Calculated properties

L12 MnNi3 (Pm-3m), Ge substituting for Ni, 1 in 24 by r2SCAN+rVV10 (remark: doubtful) → net spin moment of the cell 43.28 μB
Cs3RbCd2Pb2 (Pm), In substituting for Pb (site 2 of 2), 1 in 8 by DFT (r2SCAN) → net spin moment of the cell 1 μB, largest spin moment on one atom 0.131 μB
Zn2Cd2S3Se (Fmm2, No. 42), point defect As(S) (site 2 of 2), 1 out of 12 by DFT (PBEsol) → net spin moment of the cell 0.926 μB, largest spin moment on one atom 0.252 μB
AlV2F9 (P-3m1, No. 164), point defect Ti(V), 1 out of 6 by BEEF-vdW → net spin moment of the cell 11 μB, largest spin moment on one atom 2.009 μB
Co3Rh3MoTa (P-6m2, No. 187), neutral point defect Rh(Co), 24 atoms per supercell by DFT (PBEsol) (remark: doubtful) → net spin moment of the cell 1.716 μB
orthorhombic silicon(IV) sulfide (Ibam, No. 72), point defect I(S), 1 out of 24 by r2SCAN+D3(BJ)-ATM → net spin moment of the cell 1 μB, largest spin moment on one atom 0.149 μB
Rb2CoS2 (Ibam), P substituting for S, 12.5% P by hybrid DFT (HSE06) (remark: not the ground state) → net spin moment of the cell 11 μB, largest spin moment on one atom 2.466 μB
ZrSHBr, neutral point defect S(Br) in a sheet, 48 atoms per supercell by DFT (PBEsol) → net spin moment of the cell 0.992 μB, largest spin moment on one atom 0.057 μB
cubic caesium manganese chloride, neutral point defect Cl(Mn), 30 atoms per supercell by DFT (PBEsol) → net spin moment of the cell 2 μB, largest spin moment on one atom 4.232 μB
Ba3SiO5 (I4/mcm), Cr substituting for Si, 1 in 4 by DFT (PBEsol) → net spin moment of the cell 2 μB, largest spin moment on one atom 1.474 μB
IrCa4O6 (R-3c, No. 167), point defect Mo(Ir), 1 out of 4 by DFT (LDA) → net spin moment of the cell 0.998 μB, largest spin moment on one atom 0.324 μB
VMo3SeTe7 (P3m1, No. 156), point defect I(Te) (site 6 of 7), 1 out of 21 by DFT (LDA) (remark: doubtful: the moment doesn't fit the electron count, so bands are partly filled on this k-mesh) → net spin moment of the cell 1.566 μB, largest spin moment on one atom 0.587 μB
ZrCaGeO5 (P-1, No. 2), point defect Lu(Zr) (site 2 of 2), 1 out of 4 by DFT (PBEsol) → net spin moment of the cell 1 μB, largest spin moment on one atom 0.193 μB
AlGaS2Se (Cm, No. 8), point defect Cd(Al), 1 out of 6 by r2SCAN+rVV10 → net spin moment of the cell 1 μB, largest spin moment on one atom 0.426 μB
CsYIn2Cl6 (R3), Zn substituting for In (site 2 of 2), 1 in 6 by DFT (PBEsol) → net spin moment of the cell 1 μB, largest spin moment on one atom 0.351 μB
zircon lutetium vanadate, point defect Gd(V), 1 out of 6 by PBEsol+SOC → net spin moment of the cell 4.964 μB, largest spin moment on one atom 6.453 μB, largest orbital moment on one atom, in size 0.045 μB